First-principles data

crystal & symmetry & system & functional & remark & result \\
\hline
RuTi & Pm$\bar{3}$m, cubic & Ni diffusion by exchange with a vacancy, Ru-site substitutional–vacancy pair, vacancy also on the Ru site & DFT (r2SCAN) & not checked against measurements; an upper bound; activation energies built on it missed their lab check & 3D migration barrier 4.11 eV; highest saddle-point energy for solute jumps, relative to the most stable solute–vacancy pair 3.54 eV \\
aqueous cleavage of the Ge-Si bond of GeH2-Si on an edge of a ten-atom cage cut from silicon and capped with H, as on a (100) face, with Si elsewhere (a cluster model of SiGe) by water & - & direct pathway with no adduct intermediate, in pure water, 3 extra water molecules treated explicitly & LC-ωPBE-D3(BJ)/SMD//B3LYP-D4 & this method missed its lab check & ΔG(separated reactants → reactant complex) at 25 °C 15.3 kJ/mol; Gibbs free energy change from the separated reactants to the bond-cleaved intermediate bearing a new group on the central atom at 25 °C 176.2 kJ/mol; relative free energy of the product complex (PC) at 25 °C, with the sum of the isolated reactants set to zero 54.0 kJ/mol \\
Si(100) (2×1) dimer surface, one NH$_{2}$ and one H per dimer, NH$_{2}$ on the same-side atom of successive dimers & - & reaction N-H* + MoO2Cl2 → N-MoO2Cl* + HCl (first ligand exchange), slab model with a 1.18 nm² lateral cell & RPBE//r²SCAN+rVV10 & r2SCAN+rVV10 missed its lab check on barriers & E$_{a}$,rev (largest minimum-to-saddle rise) 0.38 eV \\
initially clean TiN(100) with 8.4 H atoms added per nm² & - & recoil ejection of TiH from the surface, outward-normal kick to the whole TiH group, 4 Ti-N and 1 Ti-H bonds to the surface, Ti 2.78 Å below the highest atom, 0.71 nm² cell, 0 K & DFT (r2SCAN) & not checked against measurements & frozen-geometry removal energy E$_{rem}$ of neutral TiH 7.80 eV \\
alpha-Al$_{2}$O$_{3}$ & R$\bar{3}$c, rhombohedral & C at the O position next to Hf at the Al position (C$_{O}$–Hf$_{Al}$), charge 0, spin 1/2, about C1 symmetry, nucleus: O with 4 Al at 1.87 to 1.94 Å, 2.83 Å from the atom with the most spin & r²SCAN on HSE06 geometries & the sign means little, as η is near 1 & ¹⁷O C$_{Q}$ 2.05 MHz \\
α-cristobalite SiO$_{2}$(101) with a single-silanol density of 4.9 nm⁻² & - & band of the O-H stretch of weakly hydrogen-bonded OH bonded to Si (the lower in wavenumber of 2 such; 2 modes per cell) at the reacting site before the step O-H* + SiMe2(NMe2)2 → O-SiMe2(NMe2)* + HNMe2, computational cell 1.6 nm² in area & rev-vdW-DF2 & such values missed their lab check in r2SCAN+rVV10 & mean harmonic wavenumber weighted by IR intensity 3539 cm^-1 \\
adsorbate-free Al(111) & - & band of the C-H stretch of CH bonded to two C and Ru (5 modes per cell) at the reacting site after the step RuCp2 → Ru(C5H5)* + C5H5*, computational cell 1.1 nm² in area & r²SCAN+rVV10 & such values missed their lab check in r2SCAN+rVV10; the product may have lower forms & mean harmonic wavenumber weighted by IR intensity 3229 cm^-1; Morse estimate of the anharmonic vibrational wave number 3103 cm^-1; ν̃_harm with H replaced by ²H 2403 cm^-1 \\
amorphous gallium zinc oxide with an atomic Ga:Zn ratio of 1:2 & - & O atom (bonded to 1 Ga and 3 Zn at 1.90 to 2.12 Å), quenched structure 5, no defects & DFT (r2SCAN) & such values missed their lab check; a learned potential made the glass; the sign means little, as η is near 1 & ¹⁷O quadrupole coupling constant (C_Q) -3.25 MHz; quadrupolar asymmetry parameter η$_{Q}$ 0.94 \\
amorphous In-Ga-Zn oxide (In:Ga:Zn = 1:1:2) & - & O atom (bonded to 2 In and 2 Zn; 3.50 Å from the defect) at an O vacancy (charge +2; the missing O was bonded to 1 Ga and 3 Zn; nearest metals Zn at 1.7 Å, Zn at 2.4 Å, Ga at 2.4 Å, Zn at 3.0 Å and Ga at 3.3 Å) & DFT (r2SCAN) & such values missed their lab check; a learned potential made the glass; includes a lasting rearrangement of the glass & ¹⁷O quadrupole coupling constant (C_Q) -2.34 MHz; quadrupolar asymmetry parameter η$_{Q}$ 0.23 \\
the Σ43 (335)[1-10] symmetric tilt grain boundary in fcc Cu & - & pulled along its normal at 0 K with the lateral lattice held, 44-site bicrystal 2.5 Å across at its narrowest with boundaries 12 Å apart, 450 eV cutoff & RPBE & not checked against measurements; the cell's two boundaries interact; usually a few % past an instability & theoretical tensile strength (peak normal stress) 13.6 GPa \\
the reaction MoO2Br2* → MoOBr2* + O* on Mo(321) precovered with 7.2 CH3 per nm² & - & 1.11 nm² cell & harmonic transition-state theory on rev-vdW-DF2 & this method missed its lab check on clean surfaces' barriers; the layer rearranges into a higher form than its reference, and a lower one may exist; the barrier may be too high, as the path starts above the reactants' lowest state; the search may have missed a lower arrangement of the layer; may be too fast, as any rise to the separated fragments isn't counted & lg(k$_{fwd}$/s⁻¹) at 200 °C 3.1; lg(k$_{fwd}$/s⁻¹) at 300 °C 4.8; lg(k$_{fwd}$/s⁻¹) at 400 °C 6.0 \\
bare Ta(110) & - & ordered monolayer of the carboxylic acid C13H23F3O2 (R-COOH → RCOO* + ½ H2, R = 12,12,12-trifluorododecyl), 4.35 molecules per nm², 1 per cell & r²SCAN+rVV10 on rev-vdW-DF2 geometries & not checked against measurements & work function Φ of the uncoated substrate 5.01 eV \\
WSe$_{2}$ (2H polytype, P63/mmc) containing 6.7×10²⁰ Hf atoms per cm³ on 4.17% of its W lattice sites & - & non-SOC calculation, bulk layered phase, ordered array of charge-neutral dopants, undoped lattice constants from r2SCAN+rVV10 & LAK on r²SCAN+rVV10 geometries & not checked against measurements & undoped-host energy of the conduction valley 0.25 of the way from K toward H, measured from the CBM 0.262 eV; doped-minus-undoped energy of the conduction valley at 0.25 of the way from K to H relative to the conduction band edge 0.013 eV; undoped-host depth of the valence-band extremum at K below the valence-band edge 0.222 eV; Δ(E$_{VBM}$ − E_K) of the valence valley at K on doping -0.046 eV \\
Si$_{2}$CN$_{4}$ & Aea2, orthorhombic & H at the N position (H$_{N}$), at the 8b Wyckoff position with 1 C nearest neighbours, average distance 1.21 Å & DD-RSH-CAM & a charge may not be stable; the carriers may be the host's own & q$_{min}$ (lowest stable charge state) -4 e \\
BN & F$\bar{4}$3m, cubic & B primary knock-on atom (PKA), 4-fold coordinated by N, 184 atoms in the cell, 0 K, knock-on direction ≈3° from [$\bar{1}$$\bar{1}$$\bar{1}$] and 68° from an outward bond vector, N atom 4.7 Å ahead and 0.2 Å off that line & RPBE molecular dynamics & not checked against measurements & displacement threshold T$_{d}$ for residual damage of any type 53.8 eV \\
hexagonal La$_{2}$O$_{3}$ & - & Ge at the La position next to interstitial O (Ge$_{La}$–O$_{i}$), charge 0, spin 1/2, about C1 symmetry, nucleus: O with 1 O at 2.19 Å and 5 La at 2.49 to 2.88 Å, with the most spin & r²SCAN on HSE06 geometries & this charge is never the stable one; in a test radical the isotropic part was over 25% off the all-electron value & ¹⁷O A$_{iso}$ -110 MHz; uniaxial hyperfine constant b of the oxygen-17 nucleus (A∥ = a + 2b) -82.2 MHz \\
amorphous Na2Si2O5 & - & reaction Na-O + NH3 → Na-NH2 + H-O of one molecule with one Na-O bond, at one 2.27 Å bond picked for a low transition state, with the attacked Na bonded to 4 O, and the leaving O to 1 Si and 3 Na at angles of 88°, 120° and 139° to the bond & rev-vdW-DF2 on r²SCAN+rVV10 geometries & the same calculation in r2SCAN+rVV10 missed its lab check on reaction energies; a learned potential made the glass; other bonds change too; the search is unsure in glasses with a metal; includes a lasting rearrangement of the glass & net reaction energy E$_{rxn}$ (reference: molecule in vacuum and empty glass matrix, negative values favorable) 0.37 eV \\
reaction SiH$_{2}$I$_{2}$* → SiH$_{2}$I* + I* on Si-terminated CoSi$_{2}$(111) precovered with 6.3 CH$_{2}$CHCH$_{2}$ per nm² & - & slab area 1.12 × 10⁻¹⁴ cm² per cell & optB88-vdW//rev-vdW-DF2 & the same calculation in rev-vdW-DF2 missed its lab check on clean surfaces' barriers; the surface itself rearranges; the layer rearranges into a higher form than its reference, and a lower one may exist; the search may have missed a lower arrangement of the layer; a lower path may have been missed; no saddle, and the path may rise further & ΔE from the separately adsorbed products to the top of the proposed path 0.64 eV \\
the second transition state in the aqueous cleavage of the Si-O bond of Si(CH3)(OH)2-OSiH3 (a cluster model of a low-k organosilicate) by water & - & 2 further explicit waters, in pure water, associative path; at this point: H transfer & ωB97M-V/SMD//B3LYP-D4 & - & WBI of the Si–O bond to the leaving group 0.52; IAO charge on the central Si atom 1.78 e; leaving O atom charge (IAO) -1.04 e \\
zinc blende ZnSe & - & Ge at the Zn position (Ge$_{Zn}$), charge-neutral & HSE06 (partly with r²SCAN force constants) + T-matrix & not checked against measurements; from a small supercell, whose images affect the defect strongly & lowest phonon scattering resonance frequency (sharp or broad) from phase-shift analysis 1.2 THz \\
TiN(001)/m-ZrO$_{2}$(010)/TiN(001) stack with 5.5 extra O atoms per nm² & - & N atom (bonded to 1 C at 1.32 Å and 5 Ti at 2.26 to 2.46 Å; bonded to the added C; in the electrode's outer plane) at interstitial C (1.3 Å outside the electrode's outer plane) in a stack & PBEsol ΔSCF on r²SCAN geometries & atoms' shifts narrowly missed their lab check; one small model of the interface & N 1s CEBE (zero at E$_{F}$, scale calibrated to one measured line) 398.08 eV; shift in the nitrogen 1s binding energy from its average in the interior of the electrode in the structure without the defect 0.68 eV; initial-state term of the N 1s XPS chemical shift, measured from the mean peak position within the electrode of the model without the defect 0.10 eV; screening contribution to the N 1s binding-energy shift, referenced to the average inside the electrode of the defect-free stack 0.58 eV \\
wurtzite AlN & P63mc & Hf on Al's site next to a vacancy of N, charge +1, spin 1/2, about Cs symmetry, nucleus: N with 4 Al at 1.86 to 1.91 Å, 4.23 Å from the atom with the most spin, mean of 2 alike & PBEsol on HSE06 geometries & - & isotropic hyperfine parameter A$_{iso}$ of ¹⁴N 2.48 MHz; axial part b of the ¹⁴N hyperfine interaction (A∥ = a$_{iso}$ + 2b) 0.50 MHz; ¹⁴N nuclear quadrupole coupling constant 0.27 MHz; net unpaired spin inside the atomic Voronoi polyhedron 0.010 electrons \\
COOH adsorbed on a (211) rhodium surface already carrying 1.7 ethylcyclopentadienyl ligands per square nanometer & - & slab area 1.78 × 10⁻¹⁴ cm² per cell & optB88-vdW//rev-vdW-DF2 & the same calculation in rev-vdW-DF2 missed its lab check on clean surfaces; the clean surface's cell may differ in width & shift in adsorption energy vs. the clean surface (positive if weaker) -0.19 eV \\
InGaZnO4 & P2/m & Au on Ga's site, Ga and Zn ordered in rows, charge -1, spin 1/2, about Cs symmetry, nucleus: In with 6 O at 2.15 to 2.22 Å, 3.64 Å from the atom with the most spin, mean of 2 alike & PBEsol on HSE06 geometries & the isotropic part lacks core polarization & indium-115 isotropic HFC constant -4.68 MHz; ¹¹⁵In anisotropic HF coupling A$_{aniso}$ (A∥ = A$_{iso}$ + 2A_aniso) 0.72 MHz \\
single S atom on a freestanding 1H-WSe$_{2}$ monolayer with one Se vacancy in the top surface & - & - & r²SCAN+rVV10 & barely checked against measurements & adsorption energy at the most favorable site (isolated-atom reference, positive if exothermic) 6.40 eV; lowest-energy-site energy relative to adsorption on the pristine layer -4.78 eV \\
bare Ni(111) substrate & - & ordered monolayer of the carboxylic acid C5H10O2 (R-COOH → RCOO* + ½ H2, R = butyl), 1-molecule cell, 3.85 molecules/nm² & rev-vdW-DF2 & not checked against measurements & monolayer formation energy per molecule from the uncoated substrate and the vapor (negative values favorable) -1.14 eV; reaction energy per unit area relative to the uncoated surface and gas-phase molecules (negative = favorable) -4.4 eV/nm²; work function Φ of the uncoated substrate 5.37 eV \\
bare Ru(0001) substrate & - & ordered monolayer of the thiol C18H38S (R-SH → RS* + ½ H2, R = octadecyl), 1-molecule cell, 3.97 molecules/nm² & optB88-vdW on rev-vdW-DF2 geometries & this kind of calculation missed its lab check; such changes were mostly too negative; noisy by about 0.05 eV & work function shift relative to the uncoated surface -1.49 eV \\
Al7BN8 & Cm & interstitial Ta, an ordered alloy & DFT (r2SCAN) & the guest may have taken a host atom's site & Bader charge of the Ta atom in charge state +3 2.40 e; Bader charge of the Ta atom in charge state +2 2.08 e \\
O dangling bond (one Si back-bond) near the a-SiO$_{2}$/1L-MoS$_{2}$ interface & - & 1.1 angstroms inside the SiO$_{2}$ (amorphous) from interface 1 & HSE06+D3(BJ) & one site in one model; includes a wider rearrangement of the stack; the defect moves or rebonds away from this site; this method missed its lab check & thermodynamic charge transition level ε(+1/-1) relative to the valence band maximum of monolayer MoS$_{2}$ 0.34 eV \\
bulk ZnO (P63mc) in which vanadium occupies 6.25% of the zinc positions (impurity density 2.6×10²¹ cm⁻³) & - & periodically repeated neutral dopants, lattice constants fixed at the undoped r2SCAN values, no SOC & HSE06 on r²SCAN geometries & not checked against measurements & calculated VBM-referenced mean energy of the in-gap impurity band (IB) for majority spin 0.85 eV; calculated lower edge of the majority-spin in-gap impurity band relative to the VBM 0.79 eV; calculated E$_{top}$ − E$_{VBM}$ of the majority-spin in-gap impurity band 0.92 eV; in-gap impurity band filling (majority spin) 100 %; V-projected weight of the in-gap impurity band (majority spin) 75 %; contribution of the atoms neighboring V to the majority-spin in-gap impurity band 16 % \\
clean anatase TiO$_{2}$(101) & - & reaction Ti* + SnCl4(g) → [1 Sn in Ti's place]* + TiCl4(g) at a top Ti atom (originally bonded to 5 O), periodic surface cell, 1.55 nm² in area & RPBE//r²SCAN+rVV10 & not checked against measurements & conversion reaction energy 1.80 eV \\
amorphous 3:2:1 indium-gallium-zinc oxide & - & O atom (bonded to 2 In and 1 Ga; 3.11 Å from the defect) at an O vacancy holding one H (charge -1; as H on metal; the missing O was bonded to 2 In and 1 Ga; nearest metals Ga at 1.7 Å, In at 1.8 Å, In at 2.2 Å, Ga at 3.1 Å and Ga at 3.4 Å) & HSE06 on r²SCAN geometries & such values missed their lab check; a learned potential made the glass; it may ionize in a larger cell; metals trap two of the electrons, and in HSE06 such forms are almost never as stable as charge +1 & ¹⁷O quadrupole coupling constant (C_Q) 4.79 MHz \\